* germanium (Ge), Cu on a lattice site, at the measured lattice, charge 0, spin 1/2, about Cs symmetry, nucleus: Ge with 1 Cu at 2.36 Å and 3 Ge at 2.43 to 2.48 Å, 2.36 Å from the atom with the most spin, mean of 2 alike: r2SCAN on HSE06 geometries (remark: probably depends on the cell's size; sensitive to the k-mesh; rough, as it's sensitive to the k-mesh; the isotropic part lacks core polarization) a_iso(⁷³Ge) -34.3 MHz, ⁷³Ge dipolar hyperfine constant T (A∥ = a_iso + 2T) -6.24 MHz
* zinc-blende SiGe, Cr in an interstitial position, an ordered alloy, charge +1, spin 5/2, about Td symmetry, nucleus: Ge with 4 Si at 2.40 to 2.46 Å and 1 Cr at 2.82 Å, 2.82 Å from the atom with the most spin, mean of 6 alike: hybrid DFT (HSE06) (remark: the isotropic part lacks core polarization) a_iso(⁷³Ge) -0.70 MHz, ⁷³Ge dipolar hyperfine constant T (A∥ = a_iso + 2T) -0.65 MHz
* α-quartz germanium dioxide (#152), Ge vacancy neighboring O-site F, charge 0, spin 1/2, about C1 symmetry, nucleus: Ge with 4 O at 1.73 to 1.74 Å, 4.39 Å from the atom with the most spin: hybrid DFT (HSE06) (remark: the isotropic part lacks core polarization) a_iso(⁷³Ge) 0.84 MHz, ⁷³Ge dipolar hyperfine constant T (A∥ = a_iso + 2T) -0.01 MHz